compound & symmetry & case & method & remark & conduction-band effective mass [mₑ] \\
\hline
cubic strontium scandium gold oxide (Sr$_{2}$ScAuO$_{6}$) & Fm-3m, #225 & at 3 gigapascals & mTASK & doubtful & 0.46 \\
rhombohedral sodium lanthanum thallium iodide (NaLaTl$_{2}$I$_{6}$) & R3, #146 & - & LDA+U & doubtful & 8.58 \\